Computed values

r²SCAN+rVV10//rev-vdW-DF2 run on W(CH3)Cl4* + H* → WCl4* + CH4* on W(110) (remark: the same calculation in rev-vdW-DF2 missed its lab check; the path may rise further; only an estimate, as no saddle converged) finished: activation barrier with respect to the separately adsorbed reactants = 1.50 eV